First-principles data

At the r²SCAN level, MgTlSb (space group P4/nmm, No. 129) shows a lattice parameter along the a axis of 4.860 Å, a mass density of 6.525 g/cm^3 and an average nearest-neighbor distance of 3.045 Å. At the SevenNet-l3i5 (machine-learned potential) level, TlMgZnBO3Br2 (space group R3, No. 146) shows a formation energy from the elements of -1.8 eV atom⁻¹.